DFT results

At the HSE06 on r²SCAN geometries level, Ge on As's site at the As core of the 90° Shockley partial in BAs (space group F-43m) (Burgers vector 1/6⟨112⟩, line along ⟨110⟩, glide plane (111), core structure: glide set, with the double-period reconstruction, one defect per 13.5 Å of line) (remark: not checked against measurements) shows a most stable charge state (at the core, Fermi level 46% of the way up the gap) of -1 e and a most stable charge state (in the bulk, Fermi level 46% of the way up the gap) of -1 e.
According to HSE06 on r²SCAN geometries, Ga-site Zn at a full basal ⟨a⟩ screw dislocation in hexagonal gallium nitride (space group P6_3mc, hexagonal) (Burgers vector 1/3⟨11-20⟩, line along ⟨11-20⟩, core structure: shuffle set, in the middle of a six-membered ring, one defect per 12.7 Å of line) (remark: not checked against measurements) has a most stable charge state (at the core, Fermi level at mid-gap) of -1 e, a most stable charge state (in the bulk, Fermi level at mid-gap) of -1 e, a transition level above the bulk valence band (0/-1, at the core) of 0.76 eV and a transition level above the bulk valence band (0/-1, in the bulk) of 0.26 eV.
At the HSE06 on r²SCAN geometries level, an interstitial Ag atom in normal-density a-SiO2 generated by bond switching (Fermi level at mid-gap) (remark: not checked against measurements; the glass is a bond-switching model) shows a most stable charge state of 1 e.
At the DD-PBE0 on r²SCAN geometries level, an extra Al atom in amorphous La2Hf2O7 (Fermi level at mid-gap) (remark: not checked against measurements; a learned potential made the glass) shows a most stable charge state of 3 e.
At the PBEsol on r²SCAN geometries level, an extra Sr atom in amorphous SiBCN with 8% H (Fermi level at mid-gap) (remark: not checked against measurements; the glass is a bond-switching model; no lower charge was tried; the guest binds to a flaw of the glass in some cells; this method may prefer other sites) shows a most stable charge state of 0.00 e.
According to PBEsol on r²SCAN geometries, an extra Pd atom in hydrogenated amorphous silicon carbonitride (SiCN:H) with 39% H (Fermi level at mid-gap) (remark: not checked against measurements; the glass is a bond-switching model) has a most stable charge state of 0.00 e.
At the HSE06 on r²SCAN geometries level, interstitial hafnium atom at a 30° Shockley partial dislocation in cubic silicon (space group Fd-3m, cubic) (Burgers vector 1/6⟨112⟩, line along ⟨110⟩, glide plane (111), core structure: glide set, with its core atoms paired along the line, one defect per 15.4 Å of line) (remark: not checked against measurements) shows a most stable charge state (at the core, Fermi level at mid-gap) of 1 e, a most stable charge state (in the bulk, Fermi level at mid-gap) of 1 e, a transition level above the bulk valence band (+2/+1, at the core) of 0.39 eV, a transition level above the bulk valence band (+1/0, at the core) of 0.70 eV, a transition level above the bulk valence band (+3/+2, in the bulk) of 0.07 eV and a transition level above the bulk valence band (+2/+1, in the bulk) of 0.25 eV.
According to PBEsol on r²SCAN geometries, an excess Zn atom in non-crystalline SrTiO3 (Fermi level at mid-gap) (remark: not checked against measurements; a learned potential made the glass) has a most stable charge state of 2 e.
According to HSE06 on r²SCAN geometries, Ga-site Mg at the 30° Sb-core Shockley partial in cubic gallium antimonide (space group F-43m, cubic) (Burgers vector 1/6⟨112⟩, line along ⟨110⟩, glide plane (111), core structure: glide set, with its core atoms paired along the line, one defect per 17.3 Å of line) (remark: not checked against measurements; an electronic state is unsure) has a most stable charge state (at the core, Fermi level at mid-gap) of -1 e and a most stable charge state (in the bulk, Fermi level at mid-gap) of -1 e.
According to PBEsol on r²SCAN geometries, an extra Y atom in amorphous In2O3 (Fermi level at mid-gap) (remark: not checked against measurements; a learned potential made the glass) has a most stable charge state of 3 e.
At the PBEsol on r²SCAN geometries level, an extra Ge atom in hydrogenated amorphous carbon (a-C:H) with 36% H (Fermi level at mid-gap) (remark: not checked against measurements; the glass is a bond-switching model; no lower charge was tried) shows a most stable charge state of 0.00 e.
According to HSE06 on r²SCAN geometries, an extra Ag atom in porous organosilicate glass (SiCOH) with two methyl groups to three Si (Fermi level at mid-gap) (remark: not checked against measurements; the glass is a bond-switching model) has a most stable charge state of 1 e.